First-principles data

| Formula | Symmetry | Theory | net magnetic moment μ [μB/atom] |
|---|---|---|---|
| Cu17In9Ga9RhO36 | P3m1 | r2SCANh | 0.00 |
| MgCdZn<sub>2</sub>S<sub>4</sub> | I-4, #82 | r2SCAN+rVV10 | 0.00 |